crystal, space group, case, theory, lowest barrier to long-range interstitial Li migration from a machine-learned interatomic potential [eV]
olivine Mg2GeO4, -, "ion: Li, by: interstitial, directions: 1", a learned potential (on structures that it relaxed and DFT didn't), 1.07
monoclinic MnSn(PO4)2, P21/m, "ion: Li, by: interstitial, directions: 1", a learned potential (on structures that it relaxed and DFT didn't), 0.27